gaseous TeOBr⁻, singlet, anion of: bromooxotellurium by ωB97M-V//ωB97X-D3(BJ) (remark: a ground state's spin is unsure) → singlet–triplet electronic energy gap (E_T − E_S) 0.07 eV
gaseous IrO(OH)2⁺, singlet, cation of: dihydroxooxoiridium by PBE0-D3(BJ)//ωB97X-D3(BJ) → singlet–triplet electronic energy gap (E_T − E_S) 0.27 eV
gaseous Ir(C2H4)(CO)⁺, singlet, cation of: carbonyl(ethylene)iridium by ωB97M-V//ωB97X-D3(BJ) → singlet–triplet electronic energy gap (E_T − E_S) 0.25 eV
gaseous Sc(OMe), name: methoxoscandium by PBE0-D3(BJ)//ωB97X-D3(BJ) → singlet–triplet electronic energy gap (E_T − E_S) 0.16 eV
gaseous MoCp(allyl)(CO), name: (allyl)(carbonyl)(cyclopentadienyl)molybdenum by PBE0-D3(BJ)//ωB97X-D3(BJ) (remark: a ground state's spin is unsure) → singlet–triplet electronic energy gap (E_T − E_S) 0.11 eV
gaseous TiF3(NH3)⁻, singlet, in loosely held pieces, anion of: amminetrifluorotitanium by PBE0-D3(BJ)//ωB97X-D3(BJ) (remark: a ground state's spin is unsure) → singlet–triplet electronic energy gap (E_T − E_S) -0.06 eV
gaseous RhS2⁻, singlet, anion of: rhodium disulfide by B2GP-PLYP-D3(BJ)//ωB97X-D3(BJ) (remark: a ground state's spin is unsure; lacks the spin-orbit correction) → singlet–triplet electronic energy gap (E_T − E_S) 0.21 eV, quintet energy relative to the singlet without ZPE or thermal corrections 0.85 eV
gaseous Sc(OMe)2⁻, singlet, anion of: dimethoxoscandium by B2GP-PLYP-D3(BJ)//ωB97X-D3(BJ) → singlet–triplet electronic energy gap (E_T − E_S) 0.77 eV
gaseous Hf(MeCp)(NMe2)2⁻, singlet, anion of: bis(dimethylamido)(methylcyclopentadienyl)hafnium by B2GP-PLYP-D3(BJ)//ωB97X-D3(BJ) (remark: more diffuse functions might bind the anion more) → singlet–triplet electronic energy gap (E_T − E_S) 0.52 eV
gaseous W(OH)4, name: tetrahydroxotungsten by r²SCAN-D4//ωB97X-D3(BJ) → singlet–triplet electronic energy gap (E_T − E_S) 0.34 eV
gaseous W(CO)2(NO)⁻, singlet, anion of: dicarbonyl(nitrosyl)tungsten by r²SCAN-D4//ωB97X-D3(BJ) (remark: a ground state's spin is unsure) → singlet–triplet electronic energy gap (E_T − E_S) 0.06 eV
gaseous IrS2⁺, singlet, rearranged, cation of: iridium disulfide by B2GP-PLYP-D3(BJ)//ωB97X-D3(BJ) (remark: a ground state's spin is unsure) → singlet–triplet electronic energy gap (E_T − E_S) -0.15 eV